DFT results

r2SCAN predicts that Ti2Co3Al (P4/mmm) (-1.5% biaxial strain in the (001) plane) has a magnetic moment of 0.35 Bohr magnetons per atom.
r2SCAN gives monoclinic Sn3SeTe2 (C2/c, #15) (lattice parameters set to Pb3SeTe2 values) a calculated band gap of 0.16 eV.
B1WC predicts that tetragonal Ca2AgCuS2F2 (P-4m2, #115) has a calculated band gap of 2.41 eV.
HSE06 gives La3Y2ScO9 (P3m1) a V/N of 14.5 A^3/atom.
r2SCAN predicts that orthorhombic WCrPt2 (Cmmm, #65) (remark: not the ground state) has a mass per unit volume of 17.35 g/cc, an average nearest-neighbour interatomic distance of 2.736 Å, a lattice parameter along the a axis of 5.471 Å, a lattice parameter b of 7.905 Å, a lattice constant c of 2.771 Å and a mean bond length between the Cr site and its 12 nearest neighbours of 2.767 Å.
EAM (force field) predicts that tetragonal CoAg2 (I4/mmm, #139) (remark: without LO-TO splitting) has a highest optical phonon frequency at Γ of 212 1/cm.
DD-r2SCANH predicts that monoclinic Na3Mn2BiO6 (C2, #5) (ε_biax = +2.25% in the (001) plane) has a magnetic moment of 0.00 Bohr magnetons per atom.
EV93 predicts that monoclinic C7H8S (P2_1, #4) (ε_biax = +3.6% in the (010) plane, all other strains zero) (remark: doubtful) has a directional harmonic mean hole mass ⟨1/m_h*⟩⁻¹ of 6.075 mₑ.
r2SCAN+D3(BJ) gives tetragonal ZnGa3 (P4/mmm, #123) a D(E) averaged from about 0.2 eV below to about 0.2 eV above E_F of 0.368 states/eV per atom and a Fermi velocity averaged over the Fermi surface of 12.77 10⁵ m/s.
r2SCAN+D3(BJ) predicts that monoclinic HfSn2S4Se2 (Cm, #8) has a formation enthalpy of -0.92 eV/atom.
Experimentally, unstrained Ni (fcc, Fm-3m) has an ordered moment of 0.6 μB (for Ni, 0 K, neutron diffraction). LDA predicts that hexagonal close-packed nickel (ε_biax = -2% in the (10-10) plane) has a D(E) averaged from about 0.2 eV below to about 0.2 eV above E_F of 1.925 states/eV per atom, a Fermi velocity averaged over the Fermi surface of 1.979 10⁵ m/s, a near-E_F spin polarization of -82.00 %, a maximum spin magnetic moment on a single atom of 0.608 μB, a strain energy per atom of 11.53 meV per atom and an average of the two in-plane principal stresses (tension taken as positive) of -8.943 GPa.
r2SCAN+D4 predicts that monoclinic benzene (C6H6) (P2_1/c, #14) (remark: doubtful) has a directional harmonic mean hole mass ⟨1/m_h*⟩⁻¹ of 3.918 mₑ.
MACE-MPA-0 (machine-learned potential) predicts that La2YBiO4Te2 (Amm2) (-3% uniaxial strain along [010]) has a V/N of 21.0 A^3/atom.
r2SCAN gives rhombohedral Zr12AlGaO2 (R-3, #148) (ε_biax = +0.5% in the (0001) plane) a D(E) averaged from about 0.4 eV below to about 0.4 eV above E_F of 0.809 states/eV per atom, a strain energy per atom of 0.554 meV per atom and an average of the two in-plane principal stresses (tension taken as positive) of 1.022 GPa.
MEAM (force field) predicts that L12 FePt3 (Pm-3m) (+0.8% biaxial strain in the (001) plane) (remark: not the ground state) has a strain energy per atom of 1.237 meV per atom and an average of the two in-plane principal stresses (tension taken as positive) of 1.701 GPa.
optB88-vdW predicts that tetragonal NbCu2 (I4/mmm, #139) has a V/N of 14.0 A^3/atom.
optB88-vdW gives orthorhombic TaRh (Pmma, #51) a D(E) averaged from about 0.4 eV below to about 0.4 eV above E_F of 0.826 states/eV per atom.
PBEsol predicts that scheelite-type BaWO4 (I41/a) (remark: doubtful) has an effective mass of electrons of 1.60 mₑ.
PET-OMat-S (machine-learned potential) gives cubic ZrAg3S4 (P-43m, #215) a K_0 of 20 GPa.
HISS predicts that Ti3V2N4 (C2/m) has a D(E) averaged from about 0.2 eV below to about 0.2 eV above E_F of 0.162 states/eV per atom.
AM05 predicts that tetragonal Cs2TlCl5 (I4mm, #107) has a calculated direct gap E_g,dir of 2.526 eV.
r2SCAN gives CrFe2ZnN (P4/mmm) (remark: doubtful) a V/N of 11.0 A^3/atom.
HSE06 predicts that orthorhombic ordered Mg0.5Zn0.5Te (Pmn2_1, #31) (+1% [100] uniaxial strain) has a V/N of 31.4 A^3/atom.
HISS gives orthorhombic Y6Au4AlGa (Pmmm, #47) a D(E) averaged from about 0.4 eV below to about 0.4 eV above E_F of 0.395 states/eV per atom.